Calculated properties

formula  space group  system  functional  result
NdAuGa3  I4mm  -  PBEsol  formation energy -0.65 eV/atom
Cd3BeSe4  I-42m  carriers: holes  full matrix elements in PBEsol, on HSE06's bands  hole mobility from full matrix elements 56 cm²/(V s)
orthorhombic Y$_{2}$AlTe (yttrium aluminum telluride)  Cmcm  -  Boltzmann equation in r2SCAN  share of the lattice thermal conductivity that is tunnelling between modes at 300 K by the Boltzmann equation in r2SCAN 1.72 %; mean width of the phonons, as a share of their frequency, at 300 K by the Boltzmann equation in r2SCAN 0.90 %
monoclinic Rb$_{2}$Zn$_{3}$O$_{4}$ (rubidium zinc oxide)  C2/c  -  HSE06  lattice thermal conductivity in its best direction at 300 K by the Boltzmann equation in HSE06 3.03 W/(m K)